AgCaF₃ (No. 161); r2SCAN+U, scaled to measurement; energy of Mn²⁺'s emission from r2SCAN+U 2.13 eV
ZnCa₂TeO₆ (No. 14); r2SCAN+U, scaled to measurement; energy of Mn²⁺'s emission from r2SCAN+U 1.90 eV